Calculated properties

formula  method  remark  log10 of the rate constant in cm³ molecule⁻¹ s⁻¹ (100 °C, high-pressure limit)  log10 of the rate constant in cm³ molecule⁻¹ s⁻¹ (200 °C, high-pressure limit)  log10 of the rate constant in cm³ molecule⁻¹ s⁻¹ (300 °C, high-pressure limit)  log10 of the rate constant in cm³ molecule⁻¹ s⁻¹ (400 °C, high-pressure limit)
the gas-phase protolysis In(CH3O)(CH3)2 + CH3OH → In(CH3O)2(CH3) + CH4  transition-state theory with Eckart tunneling on CCSD(T)//ωB97X-D3(BJ)  the same calculation in ωB97M-V missed its lab check on rates; its basis overbinds saddles with such heavy atoms, so the barrier is probably too low  -21.3  -20.0  -19.0  -18.3